DFT results

compound & space group & case & method & remark & result \\
\hline
CuAu2AgIn & P3m1 & - & LDA & - & mean density of states in a window of roughly ±0.2 eV centred on E$_F$ 0.299 states/eV per atom \\
Be2Si & Fm-3m & - & HSE06 & - & mean density of states in a window of roughly ±0.2 eV centred on E$_F$ 0.094 states/eV per atom \\
antiperovskite Cu$_3$ZnN & - & - & SCAN & - & mean density of states in a window of roughly ±0.2 eV centred on E$_F$ 0.403 states/eV per atom \\
WMo$_7$ & Cmmm, no. 65 & - & r2SCAN & - & mean density of states in a window of roughly ±0.2 eV centred on E$_F$ 0.485 states/eV per atom \\
GeMo$_3$C$_3$Sn & Amm2, no. 38 & - & vdW-DF-cx & - & mean density of states in a window of roughly ±0.2 eV centred on E$_F$ 0.388 states/eV per atom \\
Ni$_2$Co$_3$Pd & P$\bar{6}$m2, no. 187 & - & r2SCAN+rVV10 & - & mean density of states in a window of roughly ±0.2 eV centred on E$_F$ 0.930 states/eV per atom; spin polarization P close to the Fermi level -70.13 %; largest on-site spin moment 2.031 Bohr magnetons \\
B20 AuBe & - & - & WC & doubtful: the k-mesh, or the interpolation on it, may be too coarse & mean density of states in a window of roughly ±0.2 eV centred on E$_F$ 0.237 states/eV per atom \\
Ti$_2$PdNi$_3$Al$_2$ & P$\bar{4}$m2, no. 115 & - & PBEsol & - & mean density of states in a window of roughly ±0.2 eV centred on E$_F$ 0.839 states/eV per atom \\
NbNiGe & P4/nmm, no. 129 & on the lattice of ZrNiGe & rSCAN & - & mean density of states in a window of roughly ±0.2 eV centred on E$_F$ 0.789 states/eV per atom \\
HfSnSe3Te & P3m1 & - & r2SCAN+rVV10 & - & mean density of states in a window of roughly ±0.2 eV centred on E$_F$ 0.099 states/eV per atom \\
Hf$_3$MoC$_2$Si$_2$ & P3m1, no. 156 & - & SCAN+rVV10 & - & mean density of states in a window of roughly ±0.2 eV centred on E$_F$ 0.313 states/eV per atom \\
LaScNi$_2$Sn$_2$ & P$\bar{3}$m1, no. 164 & at 2 GPa & r2SCAN+SOC & - & mean density of states in a window of roughly ±0.2 eV centred on E$_F$ 0.416 states/eV per atom \\
LuZrGe$_4$ & Pm, no. 6 & - & rev-vdW-DF2 & - & mean density of states in a window of roughly ±0.2 eV centred on E$_F$ 0.293 states/eV per atom \\
YRuGa$_5$ & P4/mmm, no. 123 & - & vdW-DF-C09 & - & mean density of states in a window of roughly ±0.2 eV centred on E$_F$ 0.339 states/eV per atom \\
niobium & Cccm, no. 66 & - & SOGGA & - & mean density of states in a window of roughly ±0.2 eV centred on E$_F$ 1.062 states/eV per atom \\
Al3Ni2 & Immm & -1% biaxial strain in the (100) plane & r2SCAN+rVV10 & - & mean density of states in a window of roughly ±0.2 eV centred on E$_F$ 0.410 states/eV per atom; E$_{strain}$ 2.081 meV per atom; half-trace of the in-plane stress tensor (compression negative) -2.735 GPa \\
rock-salt tantalum monoxide & - & on the lattice of TaC & LDA & - & mean density of states in a window of roughly ±0.2 eV centred on E$_F$ 0.638 states/eV per atom; average band velocity magnitude at E$_F$ 8.203 10⁵ m/s \\
TaBS & R$\bar{3}$m, no. 166 & on the lattice of TaBSe & LDA & - & mean density of states in a window of roughly ±0.2 eV centred on E$_F$ 0.164 states/eV per atom \\
CaAl$_2$Ga$_4$ & I4/mmm, no. 139 & on the lattice of CaMg2Ga4 & r2SCAN & - & mean density of states in a window of roughly ±0.2 eV centred on E$_F$ 0.422 states/eV per atom \\
SrNiCuGa & R3m, no. 160 & - & AM05 & - & mean density of states in a window of roughly ±0.2 eV centred on E$_F$ 0.532 states/eV per atom; average band velocity magnitude at E$_F$ 5.536 10⁵ m/s \\
HfWGa & Imma, no. 74 & - & PBEsol & - & mean density of states in a window of roughly ±0.2 eV centred on E$_F$ 0.640 states/eV per atom; Voigt–Reuss–Hill shear modulus 96.59 GPa; E$_{VRH}$ 246.6 GPa; direction-averaged ω$_p$ 4.214 eV; directionally averaged resistivity–mean free path product 12.95 10⁻¹⁶ Ω m²; polycrystalline Poisson's ratio ν (Hill average) 0.276 \\
TaMn$_3$Ge$_2$C$_2$ & P3m1, no. 156 & - & r2SCAN & - & mean density of states in a window of roughly ±0.2 eV centred on E$_F$ 0.330 states/eV per atom; spin polarization P close to the Fermi level -35.79 %; largest on-site spin moment 2.438 Bohr magnetons \\
Sn2SSeTe2 & R3m & - & rVV10 & - & mean density of states in a window of roughly ±0.2 eV centred on E$_F$ 0.695 states/eV per atom \\
NiSn & P6$_3$/mmc, no. 194 & -1.5% uniaxial strain along [0001] & r2SCAN & - & mean density of states in a window of roughly ±0.2 eV centred on E$_F$ 0.481 states/eV per atom; average band velocity magnitude at E$_F$ 7.605 10⁵ m/s; E$_{strain}$ 1.796 meV per atom; uniaxial stress σ (positive in tension) -2.317 GPa \\
ScPtPd$_2$ & P4/mmm, no. 123 & at 10 GPa & r2SCAN+SOC & - & mean density of states in a window of roughly ±0.2 eV centred on E$_F$ 0.647 states/eV per atom; average band velocity magnitude at E$_F$ 3.924 10⁵ m/s \\
Rh$_5$InAl$_4$ & P4/mmm, no. 123 & - & optB86b-vdW & - & mean density of states in a window of roughly ±0.2 eV centred on E$_F$ 0.275 states/eV per atom \\
orthorhombic Mo2MnVPt4 & Cmmm, No. 65 & - & N12 & - & mean density of states in a window of roughly ±0.2 eV centred on E$_F$ 0.864 states/eV per atom; spin polarization P close to the Fermi level 7.55 %; largest on-site spin moment 2.718 Bohr magnetons \\
LaMgNi$_2$Ga$_2$ & P$\bar{3}$m1, no. 164 & - & PBEsol & - & mean density of states in a window of roughly ±0.2 eV centred on E$_F$ 0.619 states/eV per atom; Voigt–Reuss–Hill shear modulus 39.93 GPa; E$_{VRH}$ 104.6 GPa; elastic stiffness c11 172.8 GPa; elastic stiffness c12 64.33 GPa; elastic stiffness c13 54.82 GPa \\
VZn$_3$ & P6$_3$/mmc, no. 194 & - & LDA & - & mean density of states in a window of roughly ±0.2 eV centred on E$_F$ 0.681 states/eV per atom; spin polarization P close to the Fermi level 27.24 %; largest on-site spin moment 0.598 Bohr magnetons \\
Sn$_3$S$_2$SeTe$_3$ & R3, no. 146 & - & HISS & - & mean density of states in a window of roughly ±0.2 eV centred on E$_F$ 0.168 states/eV per atom \\
ReNiPdSe6 & P312 & on the lattice of MnNiPdSe6 & rev-vdW-DF2 & - & mean density of states in a window of roughly ±0.2 eV centred on E$_F$ 0.779 states/eV per atom \\
ZnSnBi$_2$ & I$\bar{4}$2d, no. 122 & +1.5% uniaxial strain along [001] & HSE06 & - & mean density of states in a window of roughly ±0.2 eV centred on E$_F$ 0.024 states/eV per atom; E$_{strain}$ 0.936 meV per atom; uniaxial stress σ (positive in tension) 0.578 GPa \\